Calculated properties

Ti$_2$Rh (space group No. 139), -3.6% biaxial strain parallel to (001)
functional: HSE06 hybrid DFT
lowest ω$_{opt}$(Γ) (< 0 if imaginary): 183.8 cm⁻¹

CaAu2AgZn2 (space group P-3m1), -2% biaxial strain in the (0001) plane
functional: DFT (PBEsol)
lowest ω$_{opt}$(Γ) (< 0 if imaginary): 62.90 cm⁻¹

PdNi2Al (space group P4/mmm), at 5 GPa
functional: r2SCAN meta-GGA
lowest ω$_{opt}$(Γ) (< 0 if imaginary): 164.8 cm⁻¹

Li$_2$InScSe$_3$S (space group No. 1)
functional: r2SCAN meta-GGA
lowest ω$_{opt}$(Γ) (< 0 if imaginary): 70.85 cm⁻¹
orientationally averaged electronic relative permittivity ε$_r$,∞: 4.910
n$_∞$ (orientational average): 2.216

Mg$_2$CdO$_3$ (space group No. 164), -0.8% biaxial strain parallel to (10$\bar{1}$0)
functional: r2SCAN meta-GGA
lowest ω$_{opt}$(Γ) (< 0 if imaginary): 136.4 cm⁻¹
directionally averaged lattice thermal conductivity κ$_L$ at room temperature: 11.49 W/(m K)
300 K lattice thermal conductivity (LTC) transverse to the c axis: 12.75 W/(m K)
lattice thermal conductivity (κ$_{xx}$ + κ$_{yy}$ + κ$_{zz}$)/3 at room temperature with one isotope per element: 11.89 W/(m K)

PdSn (space group No. 194)
functional: DFT (PBEsol)
lowest ω$_{opt}$(Γ) (< 0 if imaginary): 110.3 cm⁻¹
ρ$_{ph}$(300 K) in the ab plane: 8.863 uOhm cm
phonon contribution to the c-axis resistivity at room temperature: 17.60 uOhm cm
EPC constant λ: 0.456
electron mean free path at room temperature: 9.743 nm

full-Heusler NbFe2Al (space group Fm-3m)
functional: DFT (PBEsol)
lowest ω$_{opt}$(Γ) (< 0 if imaginary): 235.8 cm⁻¹
directionally averaged lattice thermal conductivity κ$_L$ at room temperature: 41.95 W/(m K)
lattice thermal conductivity (κ$_{xx}$ + κ$_{yy}$ + κ$_{zz}$)/3 at room temperature with one isotope per element: 44.45 W/(m K)

ZrHf$_2$S$_2$Se$_4$ (space group No. 5)
functional: rVV10
lowest ω$_{opt}$(Γ) (< 0 if imaginary): 51.57 cm⁻¹

fluorite CaF$_2$, ε_[110] = +1%, uniaxial
functional: DFT (PBEsol)
lowest ω$_{opt}$(Γ) (< 0 if imaginary): 239.0 cm⁻¹
orientationally averaged electronic relative permittivity ε$_r$,∞: 2.321
n$_∞$ (orientational average): 1.524
experimental value: unstrained CaF2 (Fm-3m): electronic permittivity = 2.04; unstrained CaF2 (fluorite, Fm-3m): refractive index = 1.434 (visible light)

wurtz-stannite ZnCu$_2$SiS$_4$
functional: HSE06 hybrid DFT
lowest ω$_{opt}$(Γ) (< 0 if imaginary): 64.74 cm⁻¹

HfNbPtS$_6$ (space group No. 156)
functional: rVV10
lowest ω$_{opt}$(Γ) (< 0 if imaginary): 23.42 cm⁻¹

damiaoite (PtIn$_2$), applied [110]–[001] shear of +3%
functional: HSEsol
lowest ω$_{opt}$(Γ) (< 0 if imaginary): 138.6 cm⁻¹